Computed values

| Crystal | Case | Theory | Remark | Reacting Hf-Cl distance at the transition state [Å] | Reacting Cl-Ru distance at the transition state [Å] |
|---|---|---|---|---|---|
| clean Ru(0001) | reaction HfCl4 → HfCl3* + Cl* at a full inhibitor layer of 1-hexene (bound by BuCHCH2 → C6H11* + ½ H2; 4.4 per nm²), less one molecule per cell,, 1.57 nm² cell | r2SCAN+rVV10 | the inhibitors move aside, over an unknown barrier | 3.30 | 2.63 |